Computed values

- tetragonal SnZnNa<sub>2</sub>Se<sub>4</sub> in I-42m, No. 121, window: 150 450: HSE HSE06 phonon frequency ω of the strongest Raman-active mode with 150 < ω < 450 cm⁻¹ 200 cm⁻¹, HSE06 differential Raman cross section per unit volume of the most intense peak between 150 and 450 cm⁻¹ 4433.7 10⁻⁹ per cm and steradian, HSE06 Raman efficiency summed over all non-longitudinal modes between 150 and 450 cm⁻¹ 6573.3 10⁻⁹ per cm and steradian, integrated intensity of the strongest Raman peak between 150 and 450 cm⁻¹ relative to the whole spectrum (HSE06) 51 %, maximum phonon frequency ω<sub>max</sub> at Γ (HSE06, no NAC) 261 cm⁻¹
- tetragonal TiZnNa<sub>2</sub>S<sub>4</sub> in I-4, No. 82, window: 150 450: HSE (remark: with a line 74% as strong at 164 cm⁻¹) HSE06 phonon frequency ω of the strongest Raman-active mode with 150 < ω < 450 cm⁻¹ 397 cm⁻¹